Calculated properties

compound; space group; system; method; remark; result
Pt4Pd4Bi; I4/mmm; -; DFT-r2SCAN; -; "lattice constant a 8.520 Å; c-axis lattice parameter 3.965 Å"
Nb2WTiC4; R3m; (11-20) surface, 6.2 Å film; PET-OMAD-S (machine-learned potential); -; specific surface energy 3.2 J/m2
Cs2Li3I5; C2/m; (010) surface, 7.0 Å film; DFT-r2SCAN; -; theoretical direct gap Eg,dir 4.200 eV
Rh3Co7; P-6m2; substitutional Zn impurity at the Co site (site 3 of 4), 14.3% Zn; MS-B86bl; -; "DOS within ~0.4 eV of EF 0.891 states/eV per atom; spin polarization near the Fermi level -36.21 %; total magnetic moment per cell 12.24 Bohr magnetons; largest single-site spin moment (m_max) 1.932 Bohr magnetons"
Nb3Au2; I4/mmm; Si substituting for Nb (next to 5 Au and 9 Nb), 3.7% Si; DFT-r2SCAN; -; DOS within ~0.4 eV of EF 0.609 states/eV per atom
FeNb2S6; -; sheet; HSEsol; -; largest single-site spin moment (m_max) 2.600 Bohr magnetons
TaCoNi; I4mm; -; PET-OMat-S (machine-learned potential); -; "isotropic shear modulus μ (Hill approximation) 55.37 GPa; aggregate Young's modulus Y (VRH) 152.1 GPa; C11 243.8 GPa; C12 220.2 GPa; C13 140.8 GPa; C33 309.6 GPa"
In3P2Sb; P3m1; -; optPBE-vdW; -; theoretical HOMO-LUMO gap 0.000 eV
Ir2PdGa3; P4/mmm; (1 1 0) slab, 10.3 Å film; HISS; -; E_vac − EF 5.1 eV
YSbS3; P21/m; (0 1 0) slab, 10.1 Å film; DFT-PBEsol; -; specific surface energy 0.5 J/m2
PtPdTe2Se2; P21/c; substitutional Cl impurity at the Se site, 1 in 8; rVV10; -; theoretical HOMO-LUMO gap 0.000 eV
Sr2TlInI6; R3; neutral I monovacancy (site 1 of 2), 30-atom cell; DFT (LDA); -; "theoretical maximum bandgap in the neighbourhood of the Fermi energy 1.863 eV; theoretical HOMO-LUMO gap 0.155 eV"
Mn3Ir; Pm-3m; (1 1 1) slab, 4.1 Å film; DFT-PBEsol; doubtful: the cells may be in different spin or electronic states, so their differences needn't come from the stated change; net magnetic moment μ 0.0 μ_B/atom
wurtz-stannite Cu2CdSiS4; -; substitutional Nb impurity at the Si site, 1 in 4; SCAN+rVV10; -; "total magnetic moment per cell 1 Bohr magnetons; largest single-site spin moment (m_max) 0.708 Bohr magnetons"
In3GaTeSeS2; Pm; -; DFT-r2SCAN; doubtful: it relaxed to a cell whose proportions differ from the given one's by over 8%; "isotropic shear modulus μ (Hill approximation) 13.27 GPa; aggregate Young's modulus Y (VRH) 32.43 GPa; Poisson's ratio (Hill) 0.222; longitudinal wave speed cL in a polycrystal 2.703 km/s; transverse elastic wave velocity in the polycrystal 1.616 km/s; Debye temperature derived from elastic moduli 175.4 K"
Pt10ZnHgAl4; Immm; -; DFT-PBEsol; -; average volume per atom 15 Å3/atom